| Compound | Space group | System | Functional | Remark | Result |
|---|---|---|---|---|---|
| tetragonal SrMg2PtSi | I4mm | - | hybrid DFT (HSE06) | - | electronic density of states near the Fermi level (within about 0.4 eV) 0.317 states/eV per atom |
| orthorhombic Ba2Au2Sn(010) | Immm | 12.8 Å thick film | r²SCAN+SOC | - | electronic density of states near the Fermi level (within about 0.2 eV) 0.376 states/eV per atom |
| rhombohedral Sc6NbO12 | R-3 | neutral missing Sc atom, 38-atom host supercell, chemical potentials taken from the elemental phases | WC | doubtful: it includes the strain energy of another functional's geometry | formation energy 12.16 eV |
| SrGaAlSe4 | P4/nbm | (100) surface, 3.8 Å film | DFT (LDA) | - | E_vac − E_CBM 3.67 eV |
| TaNb2W3 | P4/mmm | - | r²SCAN+SOC | - | electronic density of states near the Fermi level (within about 0.2 eV) 0.678 states/eV per atom |
| monoclinic Mn3Fe9CoNi2 | Cm | - | MEAM (force field) | - | B_0 170 GPa |
| trigonal YSc4InN6 | P3m1 | - | HISS+SOC | - | calculated width of the largest electronic gap close to E_F 1.931 eV; calculated HOMO-LUMO gap 1.931 eV |
| tetragonal Nb2Cu | I4/mcm | - | DFT (PBEsol) | - | electronic density of states near the Fermi level (within about 0.2 eV) 0.878 states/eV per atom |